Simulation summary

At the r²SCAN level, C14 Ni3Ti2Si shows an interband ε2 (3 eV) of 15 and an interband ε2 (5 eV) of 7.3.
At the r²SCAN level, rhombohedral Cu15Pd2Y2 (space group R-3m, No. 166) shows an interband ε2 (0.5 eV) of 140, an interband ε2 (0.75 eV) of 59, an interband ε2 (1 eV) of 39, an interband ε2 (1.25 eV) of 24, an interband ε2 (1.5 eV) of 15 and an interband ε2 (2 eV) of 15.
According to r²SCAN, monoclinic IrSc2Ge2 (space group C2/m, No. 12) has an interband ε2 (3 eV) of 16 and an interband ε2 (5 eV) of 11.
At the r²SCAN level, orthorhombic dinickel phosphide (Ni2P) (space group Pnma, No. 62) shows an interband ε2 (3 eV) of 11 and an interband ε2 (5 eV) of 7.3.
At the r²SCAN level, tetragonal tetraberyllium boride (Be4B) (space group P4/nmm, No. 129) shows an interband ε2 (0.5 eV) of 2.9, an interband ε2 (0.75 eV) of 4.2, an interband ε2 (1 eV) of 5.1, an interband ε2 (1.25 eV) of 5.5, an interband ε2 (1.5 eV) of 6.9 and an interband ε2 (2 eV) of 6.9.
At the r²SCAN level, ScIn2Al (space group P4/mmm) shows an interband ε2 (3 eV) of 13 and an interband ε2 (5 eV) of 8.1.
At the r²SCAN level, orthorhombic PdTi3N (space group Imma, No. 74) shows an interband ε2 (3 eV) of 16 and an interband ε2 (5 eV) of 8.3.
According to r²SCAN, MgNbCo2 (space group P4/mmm) has an interband ε2 (3 eV) of 21 and an interband ε2 (5 eV) of 10.
At the r²SCAN level, orthorhombic CuIr2La2 (space group Immm, No. 71) shows an interband ε2 (0.5 eV) of 29, an interband ε2 (0.75 eV) of 40, an interband ε2 (1 eV) of 29, an interband ε2 (1.25 eV) of 21, an interband ε2 (1.5 eV) of 18 and an interband ε2 (2 eV) of 19.
At the r²SCAN level, orthorhombic Ir2MnHf3 (space group Cmmm, No. 65) shows an interband ε2 (3 eV) of 18 and an interband ε2 (5 eV) of 12.
At the r²SCAN level, tetragonal Ir9V2Ti (space group P4/mmm, No. 123) shows an interband ε2 (0.5 eV) of 44, an interband ε2 (0.75 eV) of 46, an interband ε2 (1 eV) of 44, an interband ε2 (1.25 eV) of 60, an interband ε2 (1.5 eV) of 53 and an interband ε2 (2 eV) of 48.
At the r²SCAN level, hexagonal Ag6BaSe4 (space group P-6m2, No. 187) shows an interband ε2 (3 eV) of 8.8 and an interband ε2 (5 eV) of 9.6.
According to r²SCAN, orthorhombic NbTa2Hf (space group Immm, No. 71) has an interband ε2 (0.5 eV) of 88, an interband ε2 (0.75 eV) of 49, an interband ε2 (1 eV) of 38, an interband ε2 (1.25 eV) of 33, an interband ε2 (1.5 eV) of 19 and an interband ε2 (2 eV) of 9.0.
According to r²SCAN, rhombohedral Zn2Au4CuCa (space group R-3m, No. 166) has an interband ε2 (3 eV) of 5.5 and an interband ε2 (5 eV) of 4.0.
According to r²SCAN, tetragonal AlGa9Mg2 (space group P4/mmm, No. 123) has an interband ε2 (3 eV) of 6.4 and an interband ε2 (5 eV) of 1.5.
At the r²SCAN level, monoclinic Hg3Ni2La4 (space group P2/m, No. 10) shows an interband ε2 (3 eV) of 10 and an interband ε2 (5 eV) of 6.1.
According to r²SCAN, NiIr3Ge4 (space group Pm) has an interband ε2 (3 eV) of 15 and an interband ε2 (5 eV) of 12.
According to r²SCAN, tetragonal Cu5PtPd2 (space group I4/mmm, No. 139) has an interband ε2 (3 eV) of 10 and an interband ε2 (5 eV) of 5.2.
At the r²SCAN level, cubic AlRu2Ge (space group Fm-3m, No. 225) shows an interband ε2 (0.5 eV) of 14, an interband ε2 (0.75 eV) of 4.1, an interband ε2 (1 eV) of 2.0, an interband ε2 (1.25 eV) of 1.3, an interband ε2 (1.5 eV) of 1.5 and an interband ε2 (2 eV) of 5.7.
According to r²SCAN, Nb2Ga (space group P42/mnm) has an interband ε2 (0.5 eV) of 112, an interband ε2 (0.75 eV) of 89, an interband ε2 (1 eV) of 60, an interband ε2 (1.25 eV) of 42, an interband ε2 (1.5 eV) of 36 and an interband ε2 (2 eV) of 25.
At the r²SCAN level, YNiIn (space group P-62m) shows an interband ε2 (0.5 eV) of 35, an interband ε2 (0.75 eV) of 32, an interband ε2 (1 eV) of 34, an interband ε2 (1.25 eV) of 21, an interband ε2 (1.5 eV) of 19 and an interband ε2 (2 eV) of 18.
According to r²SCAN+rVV10, hexagonal lanthanum monophosphide (LaP) (space group P6_3/mmc, No. 194) has an interband ε2 (3 eV) of 7.9 and an interband ε2 (5 eV) of 8.5.
According to r²SCAN, tetragonal V5GeSi2 (space group I4/mcm, No. 140) has an interband ε2 (0.5 eV) of 72, an interband ε2 (0.75 eV) of 56, an interband ε2 (1 eV) of 41, an interband ε2 (1.25 eV) of 29, an interband ε2 (1.5 eV) of 25 and an interband ε2 (2 eV) of 20.
According to r²SCAN, Ca2Pt3Ga (space group R-3m) has an interband ε2 (3 eV) of 9.2 and an interband ε2 (5 eV) of 5.0.